Calculated properties

According to PBEsol, a (110) film of AuIn (about 8 Å thick, with Ni for the outermost Au) has a vacuum work function of 4.41 eV.
At the PBEsol level, the (11-20) surface of CoCuAl3 in P3m1 (6.1 Å film) shows a vacuum work function of 4.73 eV.
At the PBEsol level, the (010) surface plane of TiVO4 (titanium vanadium oxide) in #65 (6.5 Å slab) shows a vacuum work function of 5.17 eV.
According to PBEsol, a neutral V_{Bi} center (site 2 of 2) in a sheet of GeBi2Te4 (in-plane strain εxx = εyy = +1%, 28 atoms per cell) (remark: doubtful) has a vacuum work function of 5.21 eV.
At the rev-vdW-DF2 level, a 2D form of MnPSe3 in #148 (2 monolayers) (remark: not the ground state) shows a vacuum work function of 5.02 eV.
According to PBEsol+SOC, the SnCSi6(11-20) surface in #160 (11.2 Å slab) has a vacuum work function of 4.24 eV.
At the r2SCAN level, a (100)-cut slab of HfZrSi2 (hafnium zirconium silicide) (~11 Å thick, indexed on the ordered crystal's axes) shows a vacuum work function of 3.58 eV.
According to r2SCAN, the (110) surface plane of Ti2MnCo intermetallic in #123 (8.4 Å slab) (remark: doubtful) has a vacuum work function of 4.46 eV.
According to r2SCAN, the (010) surface of PtPd3Ni2Si3 in Amm2 (5.3 Å film) has a vacuum work function of 4.64 eV.
At the PBE level, a (11-20)-cut slab of CaSi2 (calcium silicide) (~8 Å thick, outermost Ca replaced by Ba) shows a vacuum work function of 2.88 eV.
At the LDA level, a 2D form of CoC2N2S2 in #12 (2 monolayers) shows a vacuum work function of 4.90 eV.
According to r2SCAN, the (100) surface plane of NiBiP (nickel bismuth phosphide) in #29 (9.0 Å slab) has a vacuum work function of 4.20 eV.
At the revPBE level, the (111) surface of fluorite-type PtAl2 in Fm-3m (13.6 Å film) shows a vacuum work function of 3.91 eV.
At the AM05 level, a (100)-cut slab of WMoSi4 (tungsten molybdenum silicide) (thickness ≈ 8 Å, indexed as {001} in the underlying tetragonal cell, Ge substituted for the outermost Si) shows a vacuum work function of 4.29 eV.
At the PBE level, a neutral V_{Cr} center in a sheet of CrSiTe3 (30-atom host supercell) shows a vacuum work function of 5.13 eV.
At the PBEsol level, the (001) surface of Au2AgSn in Cmcm (12.3 Å film) shows a vacuum work function of 4.68 eV.